Compound & Symmetry & System & Functional & Surface energy γ [J/m²] \\
\hline
Cd6Se5Te & P31m & (10-10) surface, 13.1 Å film & PET-OMAD-S (machine-learned potential) & 0.29 \\